DFT results

PET-OMat-S (machine-learned potential) predicts that FeRh<sub>5</sub>Pt<sub>4</sub> in P4/mmm (remark: not the ground state) has a bulk modulus K of 194 GPa.
PET-OMat-S (machine-learned potential) gives Ti<sub>6</sub>CN<sub>3</sub> in P2<sub>1</sub>/m a bulk modulus K of 200 GPa.
PET-OMat-S (machine-learned potential) gives MnFe<sub>4</sub>Ni in Amm2 a bulk modulus K of 118 GPa.
MACE-MPA-0 (machine-learned potential) gives BaSb<sub>2</sub> in I4<sub>1</sub>/amd a bulk modulus K of 42 GPa.
HSE gives Y<sub>2</sub>S<sub>2</sub>Te in Immm a bulk modulus K of 50 GPa.
GGA-PBEsol gives GaAlNSb in Cc a bulk modulus K of 99 GPa.
MACE-MPA-0 (machine-learned potential) predicts that Y3ScAl2N6 in C2/m has a bulk modulus K of 150 GPa.
GGA-PBEsol predicts that ScNi<sub>3</sub>Ga<sub>2</sub> in P6<sub>3</sub>/mmc has a bulk modulus K of 150 GPa.
MACE-MPA-0 (machine-learned potential) gives CuCoCl<sub>3</sub>I in P1 a bulk modulus K of 6 GPa.
PET-MAD-S 1.6 (machine-learned potential) gives ordered Sn<sub>1.75</sub>Si<sub>0.25</sub>GeC in Cm a bulk modulus K of 83 GPa.
PET-OMat-S (machine-learned potential) predicts that Nb<sub>4</sub>Cr<sub>4</sub>Sn in Imm2 has a bulk modulus K of 173 GPa.
PET-MAD-S 1.6+D3(BJ) (machine-learned potential) gives NaH2I in P21/m (remark: doubtful) a bulk modulus K of 10 GPa.
GGA-PBEsol gives Ir<sub>7</sub>Rh<sub>3</sub> in C2/m a bulk modulus K of 362 GPa.
PET-OMat-S (machine-learned potential) gives ScSbTe<sub>3</sub> in Pnma a bulk modulus K of 20 GPa.
PET-OMat-S (machine-learned potential) gives Sc<sub>2</sub>Ni<sub>3</sub>Si in P6<sub>3</sub>/mmc a bulk modulus K of 140 GPa.
GGA-PBEsol gives CoB in Cmcm a bulk modulus K of 322 GPa.